B2GP-PLYP-D3(BJ)//ωB97X-D3(BJ) run on dissociative electron capture by gaseous CH2Cl to give CHCl⁻ and atomic hydrogen (remark: not checked against measurements) finished: thermochemical threshold energy at 0 K = 3.14 eV
ωB97M-V//ωB97X-D3(BJ) run on the gas-phase dissociative ionization e⁻ + IrCp(C2Me2)(CO) → IrCp(C2Me2)⁺ + CO + 2 e⁻, C2Me2: 2-butyne (remark: not checked against measurements) finished: thermochemical threshold energy at 0 K = 8.17 eV
ωB97M-V//ωB97X-D3(BJ) run on gas-phase dissociative ionization e⁻ + ZnEt(SiMe3) → ZnEt + SiMe3⁺ + 2 e⁻ (remark: not checked against measurements) finished: thermochemical threshold energy at 0 K = 8.95 eV
ωB97M-V//ωB97X-D3(BJ) run on gas-phase DEA reaction e⁻ + SbF → Sb⁻ + F (remark: not checked against measurements) finished: thermochemical threshold energy at 0 K = 3.10 eV
r2SCAN-D4//ωB97X-D3(BJ) run on reaction GaO2(g) + e⁻ → GaO⁺(g) + O(g) + 2e⁻ (remark: not checked against measurements) finished: thermochemical threshold energy at 0 K = 13.32 eV
CCSD(T)//ωB97X-D3(BJ) run on process HfF(OH)2(g) + e⁻ → Hf(OH)2(g) + F⁺(g) + 2e⁻ (remark: not checked against measurements) finished: thermochemical threshold energy at 0 K = 23.89 eV
B2GP-PLYP-D3(BJ)//ωB97X-D3(BJ) run on process InHBr2(g) + e⁻ → InHBr(g) + Br⁺(g) + 2e⁻ (remark: not checked against measurements) finished: thermochemical threshold energy at 0 K = 15.05 eV
ωB97M-V//ωB97X-D3(BJ) run on the gas-phase dissociative electron attachment e⁻ + MoH(CO)4 → MoH(CO)3⁻ + CO (remark: not checked against measurements) finished: thermochemical threshold energy at 0 K = -1.37 eV
CCSD(T)//ωB97X-D3(BJ) run on gas-phase dissociative electron attachment e⁻ + SiEtF → SiF + C2H5⁻ (remark: not checked against measurements) finished: thermochemical threshold energy at 0 K = 3.25 eV
B2GP-PLYP-D3(BJ)//ωB97X-D3(BJ) run on gas-phase dissociative ionization e⁻ + BH2(NMe3) → BH2⁺ + NMe3 + 2 e⁻ (remark: not checked against measurements) finished: thermochemical threshold energy at 0 K = 9.83 eV
CCSD(T)//ωB97X-D3(BJ) run on gas-phase ion-pair formation e⁻ + GeCl2(OMe) → GeCl2⁻ + OCH3⁺ (rearranged) + e⁻ (remark: not checked against measurements) finished: thermochemical threshold energy at 0 K = 7.46 eV
r2SCAN-D4//ωB97X-D3(BJ) run on gas-phase dissociative electron attachment e⁻ + LaCp3 → LaCp2⁻ + Cp (remark: not checked against measurements; a ground state's spin is unsure) finished: thermochemical threshold energy at 0 K = 3.45 eV
CCSD(T)//ωB97X-D3(BJ) run on gas-phase dissociative ionization e⁻ + AlF3(OMe2) → AlF3⁺ + Me2O + 2 e⁻ (remark: not checked against measurements) finished: thermochemical threshold energy at 0 K = 16.11 eV
ωB97M-V//ωB97X-D3(BJ) run on the gas-phase dissociative electron attachment e⁻ + B(OEt)2 → B(OEt)⁻ (as loosely held pieces) + OEt (remark: not checked against measurements; a structure keeps a stray imaginary mode) finished: thermochemical threshold energy at 0 K = 2.61 eV
CCSD(T)//ωB97X-D3(BJ) run on gas-phase dissociative ionization e⁻ + nPrCHO → nPr + HCO⁺ + 2 e⁻, parent molecule: butanal finished: thermochemical threshold energy at 0 K = 11.65 eV
ωB97M-V//ωB97X-D3(BJ) run on the gas-phase dissociative ionization e⁻ + SiMe3(CH2Ph) → SiMe3 + CH2Ph⁺ + 2 e⁻ (remark: not checked against measurements) finished: thermochemical threshold energy at 0 K = 10.71 eV